Mn₃Si₄ (space group I4/mmm, No. 139), (001) surface, film 9.2 angstroms in thickness
functional: HSEsol
theoretical band gap: 0.00 eV

CoInSn (space group P4/mbm)
functional: optB88-vdW
theoretical band gap: 0.00 eV

Y₂SrTe₄ (space group Cmcm, No. 63), (110) surface, film 8.3 angstroms in thickness
functional: HSE12
theoretical band gap: 2.64 eV

HgGeSe (space group P2₁/m, No. 11), (010) surface, film 9.9 angstroms in thickness
functional: HISS+SOC
theoretical band gap: 0.19 eV